First-principles data

LAK on r²SCAN geometries predicts that gallium-doped 4H-SiC (P6_3mc) with [Ga_Si] = 7.6×10²⁰ cm⁻³ (1.56% of that sublattice) (periodic neutral impurity centers of 3m symmetry, hexagonal site with a first shell of 4 C, pristine r2SCAN lattice vectors, non-SOC calculation) (remark: the same calculation in HSE06 missed its lab check; another form is close in energy, and other methods may prefer it) has a calculated change in the band gap (undoped host with as many holes in jellium) of 0.020 eV, an optical effective mass (undoped host with as many holes in jellium) of 1.09 m_e and a unscreened plasma energy (undoped host with as many holes in jellium) of 0.977 eV.
TASK on r²SCAN geometries predicts that 3C-SiC (space group F-43m) with 0.926% of the Si atoms replaced by Ga (4.5×10²⁰ cm⁻³) (periodic dopants in the neutral charge state, lattice vectors of the r2SCAN-relaxed undoped host, spin-orbit effects omitted) (remark: the same calculation in HSE06 missed its lab check) has a calculated change in the band gap (undoped host with as many holes in jellium) of 0.012 eV, an optical effective mass (undoped host with as many holes in jellium) of 0.650 m_e and a unscreened plasma energy (undoped host with as many holes in jellium) of 0.975 eV.
TASK on r²SCAN geometries predicts that Lu-substituted ZnO (P63mc, Zn-site dopant fraction 2.78%, dopant concentration 1.2×10²¹ cm⁻³) (periodic dopants in the neutral charge state, lattice vectors of the r2SCAN-relaxed undoped host, spin-orbit effects omitted) (remark: the same calculation in HSE06 missed its lab check) has a calculated change in the band gap (undoped host with as many electrons in jellium) of -0.068 eV, a rise of the absorption edge (undoped host with as many electrons in jellium) of 1.225 eV, an optical effective mass (undoped host with as many electrons in jellium) of 0.458 m_e and a unscreened plasma energy (undoped host with as many electrons in jellium) of 1.88 eV.
DFT-r2SCAN predicts that P-4m2 Si₃Ge with 1.9×10²⁰ In atoms/cm³ occupying 1.56% of the Ge positions (long-range-ordered alloy, regularly spaced neutral dopants, constrained to the pristine r2SCAN cell, no SO coupling) (remark: the same calculation in HSE06 missed its lab check) has a calculated change in the band gap (undoped host with as many holes in jellium) of 0.004 eV, an optical effective mass (undoped host with as many holes in jellium) of 0.315 m_e and a unscreened plasma energy (undoped host with as many holes in jellium) of 0.908 eV.
LAK on r²SCAN geometries predicts that P-doped Ge (Fd-3m, 2.0×10²⁰ cm⁻³, 0.463 at.% substitutional P) (periodic charge-neutral doping, pristine r2SCAN lattice constants, SOC not included, using the L-valley conduction band edge) (remark: the same calculation in HSE06 missed its lab check) has a calculated change in the band gap (undoped host with as many electrons in jellium) of -0.003 eV.
LAK on r²SCAN geometries predicts that Cl-substituted β-Ga₂O₃ (C2/m, Cl on O sites, Cl/(Cl+O) = 2.78 at.%, 1.6×10²¹ cm⁻³) (ordered neutral dopants, 3 Ga neighbors (1 tetrahedral), undoped-host lattice (r2SCAN), site sym. m, w/o SOC) (remark: the same calculation in HSE06 missed its lab check) has a calculated change in the band gap (undoped host with as many electrons in jellium) of -0.009 eV, a rise of the absorption edge (undoped host with as many electrons in jellium) of 1.345 eV, an optical effective mass (undoped host with as many electrons in jellium) of 0.482 m_e and a unscreened plasma energy (undoped host with as many electrons in jellium) of 2.13 eV.
LAK on r²SCAN geometries gives heavily Si-doped ZnO (P6₃mc) at a doping level of 5.9×10²⁰ cm⁻³ (1.39% of Zn replaced) (periodic dopants in the neutral charge state, lattice vectors of the r2SCAN-relaxed undoped host, spin-orbit effects omitted) (remark: the same calculation in HSE06 missed its lab check) a calculated change in the band gap (undoped host with as many electrons in jellium) of -0.009 eV, a rise of the absorption edge (undoped host with as many electrons in jellium) of 1.314 eV, an optical effective mass (undoped host with as many electrons in jellium) of 0.469 m_e and a unscreened plasma energy (undoped host with as many electrons in jellium) of 1.86 eV.
DFT-r2SCAN predicts that GaN (P63mc) with Sn on 1.39% of the Ga sites (6.1×10²⁰ cm⁻³) (periodic array of neutral dopants, at the undoped r2SCAN lattice, no spin-orbit coupling) (remark: the same calculation in HSE06 missed its lab check) has a calculated change in the band gap (undoped host with as many electrons in jellium) of -0.012 eV, a rise of the absorption edge (undoped host with as many electrons in jellium) of 1.079 eV, an optical effective mass (undoped host with as many electrons in jellium) of 0.370 m_e and a unscreened plasma energy (undoped host with as many electrons in jellium) of 1.51 eV.
HSE06 on r²SCAN+rVV10 geometries predicts that 2H-stacked WS₂ (P63/mmc) in which arsenic substitutes for 1.56% of the sulfur atoms (impurity density 5.7×10²⁰ cm⁻³) (layered bulk, neutral dopants in a periodic supercell, undoped r2SCAN+rVV10 lattice parameters, without SOC) (remark: this method missed its lab check) has a calculated change in the band gap (undoped host with as many holes in jellium) of -0.045 eV, an optical effective mass (undoped host with as many holes in jellium) of 0.694 m_e and a unscreened plasma energy (undoped host with as many holes in jellium) of 1.07 eV.
LAK on r²SCAN geometries predicts that SiGe (space group F-43m) doped with 3.7×10²⁰ cm⁻³ In occupying 1.56% of the Ge sublattice (long-range-ordered alloy, regularly spaced neutral dopants, constrained to the pristine r2SCAN cell, no SO coupling) (remark: the same calculation in HSE06 missed its lab check) has a calculated change in the band gap (undoped host with as many holes in jellium) of 0.007 eV, an optical effective mass (undoped host with as many holes in jellium) of 0.314 m_e and a unscreened plasma energy (undoped host with as many holes in jellium) of 1.27 eV.
DFT-r2SCAN predicts that ZnO (P63mc) with Y on 6.25% of the Zn sites (2.6×10²¹ cm⁻³) (periodic array of neutral dopants, at the undoped r2SCAN lattice, no spin-orbit coupling) (remark: the same calculation in HSE06 missed its lab check) has a calculated change in the band gap (undoped host with as many electrons in jellium) of -0.057 eV, a rise of the absorption edge (undoped host with as many electrons in jellium) of 1.958 eV, an optical effective mass (undoped host with as many electrons in jellium) of 0.583 m_e and a unscreened plasma energy (undoped host with as many electrons in jellium) of 2.50 eV.
HSE06 on r²SCAN geometries gives Tl-substituted SiGe (F-43m, Si-site dopant fraction 6.25%, dopant concentration 1.5×10²¹ cm⁻³) (long-range-ordered alloy, regularly spaced neutral dopants, constrained to the pristine r2SCAN cell, no SO coupling) (remark: this method missed its lab check) a calculated change in the band gap (undoped host with as many holes in jellium) of 0.002 eV, an optical effective mass (undoped host with as many holes in jellium) of 0.348 m_e and a unscreened plasma energy (undoped host with as many holes in jellium) of 2.41 eV.
TASK on r²SCAN geometries predicts that Al-doped Ge (Fd-3m, 3.12 at.% substitutional Al, 1.4×10²¹ cm⁻³) (periodic charge-neutral doping, pristine r2SCAN lattice constants, SOC not included, using the L-valley conduction band edge) (remark: the same calculation in HSE06 missed its lab check; the band edge that is followed isn't the host's outermost in this method) has a calculated change in the band gap (undoped host with as many holes in jellium) of 0.017 eV.
TASK on r²SCAN geometries predicts that GaAs (space group F-43m) doped with 6.9×10²⁰ cm⁻³ Ge occupying 3.12% of the As sublattice (periodic dopants in the neutral charge state, lattice vectors of the r2SCAN-relaxed undoped host, spin-orbit effects omitted) (remark: the same calculation in HSE06 missed its lab check) has a calculated change in the band gap (undoped host with as many holes in jellium) of 0.009 eV, a rise of the absorption edge (undoped host with as many holes in jellium) of 0.429 eV, an optical effective mass (undoped host with as many holes in jellium) of 0.402 m_e and a unscreened plasma energy (undoped host with as many holes in jellium) of 1.54 eV.
LAK on r²SCAN geometries gives Si-substituted GaN (P63mc, Ga-site dopant fraction 2.78%, dopant concentration 1.2×10²¹ cm⁻³) (periodic dopants in the neutral charge state, lattice vectors of the r2SCAN-relaxed undoped host, spin-orbit effects omitted) (remark: the same calculation in HSE06 missed its lab check) a calculated change in the band gap (undoped host with as many electrons in jellium) of -0.022 eV, a rise of the absorption edge (undoped host with as many electrons in jellium) of 1.471 eV, an optical effective mass (undoped host with as many electrons in jellium) of 0.459 m_e and a unscreened plasma energy (undoped host with as many electrons in jellium) of 1.91 eV.
HSE06 on r²SCAN geometries predicts that β-Ga2O3 (C2/m) with Ge on 4.17% of the Ga sites (1.6×10²¹ cm⁻³) (periodic array of neutral dopants, site beside 4 O, at the undoped r2SCAN lattice, site symmetry m, no spin-orbit coupling) (remark: this method missed its lab check; another form is close in energy, and other methods may prefer it) has a calculated change in the band gap (undoped host with as many electrons in jellium) of -0.168 eV, a rise of the absorption edge (undoped host with as many electrons in jellium) of 1.290 eV, an optical effective mass (undoped host with as many electrons in jellium) of 0.450 m_e and a unscreened plasma energy (undoped host with as many electrons in jellium) of 2.20 eV.